DFT results

According to r²SCAN+SOC, La2Rh2Au in Cmmm, #65 (remark: doubtful: it includes the strain energy of another functional's geometry) has a heat of formation of -0.80 eV atom⁻¹.

At the mBEEF level, Zr6SiGe5 in C2 (remark: doubtful: it includes the strain energy of another functional's geometry) shows a heat of formation of -0.87 eV atom⁻¹.

According to r²SCAN+rVV10, FeCo4Ni7 in P-1, #2 (remark: doubtful: it includes the strain energy of another functional's geometry) has a heat of formation of -0.04 eV atom⁻¹.

According to r²SCAN, ordered AgSnSi1.5Ge0.5Te4 in C2/m, #12 has a heat of formation of 0.02 eV atom⁻¹.

At the r²SCAN level, BaSr3Mg2Si4O14 in Cm shows a heat of formation of -3.28 eV atom⁻¹.

According to PBEsol, Ru8SiGe7 in R3 has a heat of formation of -0.36 eV atom⁻¹.

At the rev-vdW-DF2 level, La2Pd2Si3Ge in Amm2 (remark: doubtful: it includes the strain energy of another functional's geometry) shows a heat of formation of -0.83 eV atom⁻¹.

At the SCAN+rVV10 level, Hf2TiSiGe in Pmc21, #26 shows a heat of formation of -0.80 eV atom⁻¹.

According to r²SCAN+SOC, Ta2Nb2Ir5 in Immm (remark: doubtful: it includes the strain energy of another functional's geometry) has a heat of formation of -0.60 eV atom⁻¹.

At the BEEF-vdW level, TaCrFe2Ir12 in Pmm2, #25 (remark: not the ground state; doubtful: it includes the strain energy of another functional's geometry) shows a heat of formation of -0.23 eV atom⁻¹.

At the r²SCAN level, Al3BAs3P in Cm shows a heat of formation of -0.42 eV atom⁻¹.

At the PBEsol level, Fe3Ni2 in Pmna, #53 shows a heat of formation of 0.04 eV atom⁻¹.

According to PET-OMAD-S (machine-learned potential), BeMg2TeSeS in Cm, #8 has a heat of formation of -0.94 eV atom⁻¹.

At the optB88-vdW level, Sr2Au in Pnnm, #58 (remark: doubtful: it includes the strain energy of another functional's geometry) shows a heat of formation of -0.61 eV atom⁻¹.

According to r²SCAN, MoNi2 in P6/mmm, #191 has a heat of formation of -0.02 eV atom⁻¹.

According to r²SCAN+D3(BJ), a sheet of VSn3S3Se5 in Pm (1 layer) (remark: doubtful: it includes the strain energy of another functional's geometry) has a heat of formation of -0.45 eV atom⁻¹.